Simulation summary

According to r²SCAN, Sc5Tl3 (I4/mcm) has a total magnetic moment per atom of 0.04 μB/atom.